Computed values

We ran PBEsol+DMFT on orthorhombic As4 Ba2 Mn1 O2 Ti3 [Fmmm] and found that its largest long-lived d-shell local moment in the paramagnetic state is 3.564 μB and its maximum equal-time d-shell moment is 3.728 μB.

When orthorhombic Mo1 Si2 Ta1 [Pmm2] is calculated with PBEsol+DMFT, the largest long-lived d-shell local moment in the paramagnetic state is 0.106 μB, the maximum equal-time d-shell moment is 1.739 μB and the QP mass enhancement is 1.071.